Simulation summary

* theta-Al2O3 [C2/m], Mg on Al's site, charge +1, spin 1, on the Al site with 6 O at a mean 1.93 Å, about Cs symmetry, nucleus: Mg with 6 O at 1.94 to 2.12 Å, part of the defect, 2.11 Å from the atom with the most spin: DD-PBE0 on HSE06 geometries (remark: the isotropic part lacks core polarization) isotropic hyperfine constant a(²⁵Mg) 1.88 MHz, ²⁵Mg axial hyperfine parameter b (A∥ = a + 2b) 0.14 MHz
* magnesium oxide, vacancy–F defect pair (Vac(Mg)–F(O)), charge +2, spin 3/2, about C2v symmetry, nucleus: Mg with 6 O at 2.00 to 2.25 Å, 2.25 Å from the atom with the most spin, mean of 2 alike: r2SCAN on HSE06 geometries (remark: HSE06, which gave the structure, may spread the hole too far; the isotropic part lacks core polarization) isotropic hyperfine constant a(²⁵Mg) 1.50 MHz, ²⁵Mg axial hyperfine parameter b (A∥ = a + 2b) -0.20 MHz
* baddeleyite (zirconia), Si–Mg defect pair (Si(Zr)–Mg(Zr)), charge -1, spin 1/2, about C1 symmetry, nucleus: Mg with 7 O at 2.04 to 2.42 Å, part of the defect, 4.79 Å from the atom with the most spin: HSE06 hybrid DFT (remark: this charge is never the stable one; the isotropic part lacks core polarization) isotropic hyperfine constant a(²⁵Mg) -0.07 MHz, ²⁵Mg axial hyperfine parameter b (A∥ = a + 2b) -0.08 MHz
* cubic diamond (carbon), Mg–Al defect pair (Mg(C)–Al(C)), charge +1, spin 1, about C3v symmetry, nucleus: Mg with 6 C at 1.99 to 2.25 Å and 1 Al at 2.12 Å, part of the defect, 1.99 Å from the atom with the most spin: HSE06 hybrid DFT (remark: the isotropic part lacks core polarization) isotropic hyperfine constant a(²⁵Mg) 14.5 MHz, ²⁵Mg axial hyperfine parameter b (A∥ = a + 2b) 1.77 MHz